First-principles data

HfN in Fm-3m, interstitial Ar, most stable site, Ar takes a site of N and pushes that atom out, Ar next to 4 N and 6 Hf, host N displaced off the lattice sites | r2SCAN | minimum Ar-N distance: 2.30 Å | minimum Ar-Hf distance: 2.34 Å | distance from Ar to the nearest ideal N lattice site (vacant): 0.60 Å